1. MoP (P3m1), Pt(Mo), on 1 of 18 sublattice sites: optPBE-vdW electronic density of states near the Fermi level (within about 0.4 eV) 0.423 states/eV per atom
2. Sr2Zn3Al4Si (P-4m2): AM05 electronic density of states near the Fermi level (within about 0.4 eV) 0.320 states/eV per atom
3. Sc3Pd4Ag (R-3m), v(Sc)[0] (14-fold site), calculated in a cell of 32 atoms: HSE06 hybrid DFT electronic density of states near the Fermi level (within about 0.4 eV) 0.448 states/eV per atom
4. Ti2V2W3 (R-3m): SOGGA electronic density of states near the Fermi level (within about 0.4 eV) 1.324 states/eV per atom
5. CuPtF6 (R-3), Rh(Pt), on 1 of 4 sublattice sites: r²SCAN+D3(BJ)-ATM electronic density of states near the Fermi level (within about 0.4 eV) 0.344 states/eV per atom, spin polarization P close to the Fermi level -73.40 %, net μ_spin per cell 4.998 Bohr magnetons, largest atomic spin magnetic moment 0.859 Bohr magnetons
6. Li2Ta3N5 (C2/m): r²SCAN+D3(BJ) electronic density of states near the Fermi level (within about 0.4 eV) 0.164 states/eV per atom
7. Ga4AlAsSb4 (R3m), Ge(Ga) (site 4 of 4), 8.33% Ge doping: r2SCAN meta-GGA electronic density of states near the Fermi level (within about 0.4 eV) 0.137 states/eV per atom
8. Ir7NiSn4 (C2/m): r2SCAN meta-GGA electronic density of states near the Fermi level (within about 0.4 eV) 0.588 states/eV per atom
9. CaZn4Al2 (I4/mmm): MS-PBEl electronic density of states near the Fermi level (within about 0.4 eV) 0.382 states/eV per atom
10. Mg2ScPd (Cmcm), Ti(Sc), on 1 of 6 sublattice sites: AM05 electronic density of states near the Fermi level (within about 0.4 eV) 0.709 states/eV per atom
11. Hf4N5 (I4/m), v(N)[0] (5-fold site), calculated in a cell of 36 atoms: r²SCAN+SOC electronic density of states near the Fermi level (within about 0.4 eV) 0.202 states/eV per atom
12. Ti4AlCN2 (P63/mmc): DFT (PBEsol) electronic density of states near the Fermi level (within about 0.4 eV) 0.412 states/eV per atom, G_VRH 149.2 GPa, VRH Young's modulus 359.5 GPa, c11 406.9 GPa, c12 87.49 GPa, c13 118.7 GPa
13. Sr3Fe2GaO9 (P-3m1), Fe-site vanadium, on 1 of 6 sublattice sites: DFT (PBEsol) electronic density of states near the Fermi level (within about 0.4 eV) 0.249 states/eV per atom, spin polarization P close to the Fermi level -32.45 %, net μ_spin per cell 15.48 Bohr magnetons, largest atomic spin magnetic moment 2.475 Bohr magnetons
14. Pt6Ni5P (Immm): HISS electronic density of states near the Fermi level (within about 0.4 eV) 0.239 states/eV per atom, spin polarization P close to the Fermi level -16.12 %, largest atomic spin magnetic moment 1.392 Bohr magnetons
15. Sn2Si4C3Ge3 (P1), v(C)[0] (next to 3 Si and 1 Sn), calculated in a cell of 24 atoms: r²SCAN+SOC electronic density of states near the Fermi level (within about 0.4 eV) 0.134 states/eV per atom
16. Mo5RuIrAl (Pmm2): r²SCAN+SOC electronic density of states near the Fermi level (within about 0.4 eV) 0.590 states/eV per atom